a free-standing (111) film of 6 cation layers cut from polar orthorhombic (Pca21) HfO2, polar axis c, with 1 × (OH⁻ added on the positive face and H⁺ added on the negative face), doped with 2 Gd for Hf and 1 O vacancy per 45 Å² cell, dopants in the middle layers
functional: r2SCAN+rVV10
remark: not checked against measurements; the doped film is only metastable
mean Gd ECoN: 7.8
mean Gd–ligand bond length: 2.365 angstrom
mean QTAIM charge of Gd: 2.13 e
distance between the two closest Gd atoms: 3.54 angstrom
shortest Gd–vacancy distance d(Gd–V_O): 3.41 angstrom
mean bond-vector change far from the dopant atoms: 0.12 angstrom